{"formula": "bare Co(0001)", "case": "recoil ejection of Co from the surface, kick along the outward normal to the Co atom, which has 9 Co-Co bonds to the surface and is outermost, 0.63 nm² cell at 0 K", "xc": "r2SCAN molecular dynamics", "remark": "this method missed its lab check on differences between elements' cohesive energies; from the kinematics of one elastic head-on hit from behind, so not a sputtering threshold", "minimum incident He ion energy to reach the recoil threshold [eV]": 26.9, "minimum incident Ne ion energy to reach the recoil threshold [eV]": 8.44, "minimum incident Ar ion energy to reach the recoil threshold [eV]": 6.66, "minimum incident Kr ion energy to reach the recoil threshold [eV]": 6.61, "minimum incident Xe ion energy to reach the recoil threshold [eV]": 7.50, "electron beam energy at the knock-on threshold [keV]": 150}
{"formula": "oxygen-modified β-Si3N4(10-10) (formerly bare, 2 N substituted by 3 O, 0.8 per nm²)", "case": "recoil ejection of O from the surface, PKA: outermost O with 2 O–Si bonds to the surface, direction: outward normal, cell: 1.32 nm², temperature: 0 K", "xc": "r2SCAN molecular dynamics", "remark": "not checked against measurements; from the kinematics of one elastic head-on hit from behind, so not a sputtering threshold", "minimum incident He ion energy to reach the recoil threshold [eV]": 14.4, "minimum incident Ne ion energy to reach the recoil threshold [eV]": 9.32, "minimum incident Ar ion energy to reach the recoil threshold [eV]": 11.3, "minimum incident Kr ion energy to reach the recoil threshold [eV]": 17.1, "minimum incident Xe ion energy to reach the recoil threshold [eV]": 23.8, "electron beam energy at the knock-on threshold [keV]": 63.2}
{"formula": "initially clean Ge(100)-p(2×2) (asymmetric dimers) with 4.7 F/nm² added", "case": "recoil ejection of F from the surface, PKA: outermost F with 1 F–Ge bond to the surface, direction: outward normal, cell: 1.28 nm², temperature: 0 K", "xc": "r2SCAN molecular dynamics", "remark": "this method missed its lab check on differences between elements' cohesive energies; from the kinematics of one elastic head-on hit from behind, so not a sputtering threshold", "minimum incident He ion energy to reach the recoil threshold [eV]": 8.87, "minimum incident Ne ion energy to reach the recoil threshold [eV]": 5.10, "minimum incident Ar ion energy to reach the recoil threshold [eV]": 5.83, "minimum incident Kr ion energy to reach the recoil threshold [eV]": 8.46, "minimum incident Xe ion energy to reach the recoil threshold [eV]": 11.5, "electron beam energy at the knock-on threshold [keV]": 42.4}
{"formula": "HF-modified Si(100) (6.8 HF nm⁻² added to the bare p(2×2) buckled-dimer surface)", "case": "recoil ejection of H from the surface, H recoil perpendicular to and away from the surface, site 1.88 Å below the outermost atom, 1 H–Si surface bond, cell area 1.18 nm², 0 K", "xc": "r2SCAN molecular dynamics", "remark": "this method missed its lab check on differences between elements' cohesive energies; from the kinematics of one elastic head-on hit from behind, so not a sputtering threshold", "minimum incident He ion energy to reach the recoil threshold [eV]": 5.65, "minimum incident Ne ion energy to reach the recoil threshold [eV]": 20.0, "minimum incident Ar ion energy to reach the recoil threshold [eV]": 37.8, "minimum incident Kr ion energy to reach the recoil threshold [eV]": 77.3, "minimum incident Xe ion energy to reach the recoil threshold [eV]": 120, "electron beam energy at the knock-on threshold [keV]": 1.67}
{"formula": "initially bare Mo(100), then modified (added S: 7.6 per nm²)", "case": "recoil ejection of S from the surface, kick along the outward normal to the S atom, which has 5 S-Mo bonds to the surface and is outermost, 0.79 nm² cell at 0 K", "xc": "r2SCAN molecular dynamics", "remark": "this method missed its lab check on differences between elements' cohesive energies; from the kinematics of one elastic head-on hit from behind, so not a sputtering threshold", "minimum incident He ion energy to reach the recoil threshold [eV]": 14.5, "minimum incident Ne ion energy to reach the recoil threshold [eV]": 6.03, "minimum incident Ar ion energy to reach the recoil threshold [eV]": 5.78, "minimum incident Kr ion energy to reach the recoil threshold [eV]": 7.14, "minimum incident Xe ion energy to reach the recoil threshold [eV]": 9.06, "electron beam energy at the knock-on threshold [keV]": 77.6}
{"formula": "hydroxylated monoclinic HfO2(-111) (2.3 terminal and 2.3 bridging OH per nm²) with OH replaced by Br at 3.1 per nm²", "case": "recoil ejection of Br from the surface, outward normal impulse on the bromine atom, bound to the surface via 2 hafnium neighbors and recessed 0.29 Å from the highest atom, 1.31 nm² simulation cell at 0 K", "xc": "r2SCAN molecular dynamics", "remark": "not checked against measurements; it probably comes clear as an ion, and the cost of making it neutral is counted; from the kinematics of one elastic head-on hit from behind, so not a sputtering threshold", "minimum incident He ion energy to reach the recoil threshold [eV]": 33.1, "minimum incident Ne ion energy to reach the recoil threshold [eV]": 9.34, "minimum incident Ar ion energy to reach the recoil threshold [eV]": 6.77, "minimum incident Kr ion energy to reach the recoil threshold [eV]": 6.02, "minimum incident Xe ion energy to reach the recoil threshold [eV]": 6.39, "electron beam energy at the knock-on threshold [keV]": 185}